First-principles data

We ran PBE+U on Cu2MnF6 [P21/c] and found that its calculated gap between filled and empty bands at the mesh's k-points, which can be wider than the band gap (0 if under 0.1 eV) is 0.00 eV.
When Cr4ZnFeO8 [Cm] is calculated with r²SCAN, the calculated gap between filled and empty bands at the mesh's k-points, which can be wider than the band gap (0 if under 0.1 eV) is 0.66 eV.
We ran PBE on Mn3Lu2Si6 [Cmmm] and found that its calculated gap between filled and empty bands at the mesh's k-points, which can be wider than the band gap (0 if under 0.1 eV) is 0.00 eV.
We ran r²SCAN on Fe2BiNa3O6 [C2/m] and found that its calculated gap between filled and empty bands at the mesh's k-points, which can be wider than the band gap (0 if under 0.1 eV) is 1.58 eV.